Simulation summary

[HISS] interstitial fluorine in amorphous gallium zinc oxide (Ga:Zn = 1:2), EF at the CBM, referenced to ½F2 (remark: a learned potential made the glass; not checked against measurements): formation energy standard deviation among defect sites, charge -1 = 0.26 eV
[DD-PBE0] V_O in a-In-Sn-O (In:Sn = 9:1), EF at the CBM, referenced to ½O2 (remark: a learned potential made the glass; not checked against measurements; some of its traps are shallow in r2SCAN, and may ionise in a larger cell; at some sites another trap is over 1 eV lower): formation energy standard deviation among defect sites, charge 0 = 0.55 eV